InZnCu₂S₄ (space group #121) / DFT-r2SCAN / ħω_p (intraband, unscreened) 2.75 eV / minimum unscreened plasma energy over polarizations 2.49 eV / lowest bulk plasmon energy 1.38 eV / energy width of the transparent range above the plasmon 0.43 eV / solar absorptance of an opaque sample 70 % / visible light transmittance of a 10 nm film 92 %
ZnRu₂Ta (space group #123) / DFT-r2SCAN / ħω_p (intraband, unscreened) 4.81 eV / minimum unscreened plasma energy over polarizations 4.27 eV / lowest bulk plasmon energy 17.36 eV / solar absorptance of an opaque sample 46 % / visible light transmittance of a 10 nm film 16 % / energy width ΔE of the hyperbolic window 0.00 eV
Ni₅CaP₃ (space group #63) / DFT-r2SCAN / ħω_p (intraband, unscreened) 2.55 eV / minimum unscreened plasma energy over polarizations 2.20 eV / lowest bulk plasmon energy 18.75 eV / quasi-static Q_LSPR (−ε1/ε2) at 633 nm 0.05 / solar absorptance of an opaque sample 44 % / visible light transmittance of a 10 nm film 28 %
TiLuGe (space group #129) / DFT-r2SCAN / ħω_p (intraband, unscreened) 2.84 eV / minimum unscreened plasma energy over polarizations 1.64 eV / lowest bulk plasmon energy 16.19 eV / solar absorptance of an opaque sample 52 % / visible light transmittance of a 10 nm film 24 % / energy width ΔE of the hyperbolic window 0.00 eV
FeNi₂Ge (space group #123) / DFT-r2SCAN / ħω_p (intraband, unscreened) 1.83 eV / minimum unscreened plasma energy over polarizations 1.35 eV / lowest bulk plasmon energy 18.43 eV / quasi-static Q_LSPR (−ε1/ε2) at 633 nm 0.19 / solar absorptance of an opaque sample 36 % / visible light transmittance of a 10 nm film 15 %
BiPd₄Sr₂Sb₃ (space group #115) / DFT-r2SCAN / ħω_p (intraband, unscreened) 3.82 eV / minimum unscreened plasma energy over polarizations 2.55 eV / lowest bulk plasmon energy 12.46 eV / quasi-static Q_LSPR (−ε1/ε2) at 633 nm 1.0 / solar absorptance of an opaque sample 39 % / visible light transmittance of a 10 nm film 57 %
Zn₃PtLa₂ (space group #25) / DFT-r2SCAN / ħω_p (intraband, unscreened) 3.58 eV / minimum unscreened plasma energy over polarizations 2.98 eV / lowest bulk plasmon energy 12.16 eV / quasi-static Q_LSPR (−ε1/ε2) at 633 nm 0.89 / solar absorptance of an opaque sample 33 % / visible light transmittance of a 10 nm film 39 %
Pt₂YLaSi₂ (space group #164) / DFT-r2SCAN / ħω_p (intraband, unscreened) 4.76 eV / minimum unscreened plasma energy over polarizations 3.03 eV / lowest bulk plasmon energy 14.97 eV / quasi-static Q_LSPR (−ε1/ε2) at 633 nm 0.77 / solar absorptance of an opaque sample 40 % / visible light transmittance of a 10 nm film 47 %
WTa (space group #129) / DFT-r2SCAN / ħω_p (intraband, unscreened) 7.44 eV / minimum unscreened plasma energy over polarizations 7.15 eV / quasi-static Q_LSPR (−ε1/ε2) at 633 nm 0.01 / solar absorptance of an opaque sample 37 % / visible light transmittance of a 10 nm film 21 % / average imaginary part of the interband relative permittivity (800–2500 nm) 21
La₄CSb₂ (space group #139) / r2SCAN+rVV10 / ħω_p (intraband, unscreened) 2.89 eV / minimum unscreened plasma energy over polarizations 2.76 eV / lowest bulk plasmon energy 12.31 eV / solar absorptance of an opaque sample 60 % / visible light transmittance of a 10 nm film 39 % / energy width ΔE of the hyperbolic window 0.00 eV
PdFe₄Ta (space group #216) / DFT-r2SCAN / ħω_p (intraband, unscreened) 3.03 eV / lowest bulk plasmon energy 10.13 eV / quasi-static Q_LSPR (−ε1/ε2) at 633 nm 0.04 / solar absorptance of an opaque sample 37 % / visible light transmittance of a 10 nm film 17 % / average imaginary part of the interband relative permittivity (800–2500 nm) 61
OsSc₃C₄ (space group #12) / DFT-r2SCAN / ħω_p (intraband, unscreened) 2.98 eV / minimum unscreened plasma energy over polarizations 1.88 eV / lowest bulk plasmon energy 22.29 eV / solar absorptance of an opaque sample 55 % / visible light transmittance of a 10 nm film 31 % / energy width ΔE of the hyperbolic window 0.17 eV
FeCo6Ga (space group P-6m2) / DFT-r2SCAN / ħω_p (intraband, unscreened) 5.05 eV / minimum unscreened plasma energy over polarizations 4.77 eV / lowest bulk plasmon energy 14.31 eV / quasi-static Q_LSPR (−ε1/ε2) at 633 nm 0.26 / solar absorptance of an opaque sample 32 % / visible light transmittance of a 10 nm film 16 %
PdRh₄Y₅ (space group #123) / DFT-r2SCAN / ħω_p (intraband, unscreened) 4.41 eV / minimum unscreened plasma energy over polarizations 3.90 eV / lowest bulk plasmon energy 11.28 eV / quasi-static Q_LSPR (−ε1/ε2) at 633 nm 0.56 / solar absorptance of an opaque sample 39 % / visible light transmittance of a 10 nm film 47 %
NaEuPt2P2 (space group P63/mmc) / DFT-r2SCAN / ħω_p (intraband, unscreened) 4.65 eV / minimum unscreened plasma energy over polarizations 2.01 eV / lowest bulk plasmon energy 15.66 eV / quasi-static Q_LSPR (−ε1/ε2) at 633 nm 0.56 / solar absorptance of an opaque sample 45 % / visible light transmittance of a 10 nm film 43 %
PtCaP (space group #187) / DFT-r2SCAN / ħω_p (intraband, unscreened) 5.49 eV / minimum unscreened plasma energy over polarizations 2.30 eV / lowest bulk plasmon energy 14.59 eV / onset of interband transitions 0.95 eV / quasi-static Q_LSPR (−ε1/ε2) at 633 nm 1.0 / solar absorptance of an opaque sample 46 %
GaBa (space group #166) / r2SCAN+rVV10 / ħω_p (intraband, unscreened) 1.66 eV / minimum unscreened plasma energy over polarizations 1.50 eV / lowest bulk plasmon energy 9.29 eV / quasi-static Q_LSPR (−ε1/ε2) at 633 nm 0.06 / solar absorptance of an opaque sample 53 % / visible light transmittance of a 10 nm film 38 %
Mn2Rh4GaGe (space group R-3m) / DFT-r2SCAN / ħω_p (intraband, unscreened) 4.12 eV / lowest bulk plasmon energy 19.15 eV / solar absorptance of an opaque sample 48 % / visible light transmittance of a 10 nm film 26 % / energy width ΔE of the hyperbolic window 0.00 eV / average imaginary part of the interband relative permittivity (800–2500 nm) 24
GaCo₂Ge (space group #123) / DFT-r2SCAN / ħω_p (intraband, unscreened) 5.59 eV / minimum unscreened plasma energy over polarizations 5.34 eV / lowest bulk plasmon energy 20.16 eV / solar absorptance of an opaque sample 45 % / visible light transmittance of a 10 nm film 27 % / energy width ΔE of the hyperbolic window 0.00 eV
BaMg6Ga2 (space group P4/mmm) / DFT-r2SCAN / ħω_p (intraband, unscreened) 5.11 eV / minimum unscreened plasma energy over polarizations 4.89 eV / lowest bulk plasmon energy 10.87 eV / quasi-static Q_LSPR (−ε1/ε2) at 633 nm 0.57 / solar absorptance of an opaque sample 29 % / visible light transmittance of a 10 nm film 20 %
La2MgZr (space group P4/mmm) / DFT-r2SCAN / ħω_p (intraband, unscreened) 4.07 eV / minimum unscreened plasma energy over polarizations 3.44 eV / lowest bulk plasmon energy 11.24 eV / quasi-static Q_LSPR (−ε1/ε2) at 633 nm 0.73 / solar absorptance of an opaque sample 30 % / visible light transmittance of a 10 nm film 23 %
PtRhNi₆ (space group #123) / DFT-r2SCAN / ħω_p (intraband, unscreened) 6.34 eV / minimum unscreened plasma energy over polarizations 6.25 eV / quasi-static Q_LSPR (−ε1/ε2) at 633 nm 0.55 / solar absorptance of an opaque sample 27 % / visible light transmittance of a 10 nm film 16 % / energy width ΔE of the hyperbolic window 0.00 eV
Ag₄Ba₃Ge₄ (space group #71) / DFT-r2SCAN / ħω_p (intraband, unscreened) 3.33 eV / minimum unscreened plasma energy over polarizations 3.01 eV / lowest bulk plasmon energy 11.06 eV / solar absorptance of an opaque sample 52 % / visible light transmittance of a 10 nm film 44 % / energy width ΔE of the hyperbolic window 0.00 eV
TiNb3Ga2N2 (space group P3m1) / DFT-r2SCAN / ħω_p (intraband, unscreened) 3.33 eV / minimum unscreened plasma energy over polarizations 1.43 eV / lowest bulk plasmon energy 16.64 eV / solar absorptance of an opaque sample 45 % / visible light transmittance of a 10 nm film 17 % / energy width ΔE of the hyperbolic window 0.00 eV
ZnRuSi₄ (space group #140) / DFT-r2SCAN / ħω_p (intraband, unscreened) 2.10 eV / minimum unscreened plasma energy over polarizations 1.48 eV / lowest bulk plasmon energy 19.81 eV / solar absorptance of an opaque sample 48 % / visible light transmittance of a 10 nm film 14 % / energy width ΔE of the hyperbolic window 0.00 eV
Au₄Ca₃Sr₃ (space group #38) / DFT-r2SCAN / ħω_p (intraband, unscreened) 2.89 eV / minimum unscreened plasma energy over polarizations 2.70 eV / lowest bulk plasmon energy 8.08 eV / quasi-static Q_LSPR (−ε1/ε2) at 633 nm 1.1 / solar absorptance of an opaque sample 33 % / visible light transmittance of a 10 nm film 48 %
IrNiLaGe₂ (space group #129) / DFT-r2SCAN / ħω_p (intraband, unscreened) 3.77 eV / minimum unscreened plasma energy over polarizations 2.17 eV / lowest bulk plasmon energy 15.59 eV / solar absorptance of an opaque sample 48 % / visible light transmittance of a 10 nm film 26 % / energy width ΔE of the hyperbolic window 0.00 eV
Ga₄Pt₄Ba (space group #137) / DFT-r2SCAN / ħω_p (intraband, unscreened) 4.04 eV / minimum unscreened plasma energy over polarizations 3.62 eV / lowest bulk plasmon energy 11.99 eV / quasi-static Q_LSPR (−ε1/ε2) at 633 nm 0.45 / solar absorptance of an opaque sample 35 % / visible light transmittance of a 10 nm film 28 %
RuNi₄V (space group #63) / DFT-r2SCAN / ħω_p (intraband, unscreened) 3.67 eV / minimum unscreened plasma energy over polarizations 3.45 eV / lowest bulk plasmon energy 11.19 eV / quasi-static Q_LSPR (−ε1/ε2) at 633 nm 0.24 / solar absorptance of an opaque sample 30 % / visible light transmittance of a 10 nm film 9 %
Chevrel phase Mo₆LiS₈ / DFT-r2SCAN / ħω_p (intraband, unscreened) 1.82 eV / minimum unscreened plasma energy over polarizations 1.70 eV / lowest bulk plasmon energy 22.26 eV / solar absorptance of an opaque sample 61 % / visible light transmittance of a 10 nm film 35 % / energy width ΔE of the hyperbolic window 0.00 eV
Ti4WIr3 (space group P4/mmm) / DFT-r2SCAN / ħω_p (intraband, unscreened) 4.19 eV / minimum unscreened plasma energy over polarizations 2.21 eV / lowest bulk plasmon energy 13.16 eV / solar absorptance of an opaque sample 40 % / visible light transmittance of a 10 nm film 19 % / energy width ΔE of the hyperbolic window 0.00 eV
ZnNi₂Tb₂ (space group #71) / DFT-r2SCAN / ħω_p (intraband, unscreened) 3.86 eV / minimum unscreened plasma energy over polarizations 2.96 eV / lowest bulk plasmon energy 13.54 eV / solar absorptance of an opaque sample 40 % / visible light transmittance of a 10 nm film 22 % / energy width ΔE of the hyperbolic window 0.00 eV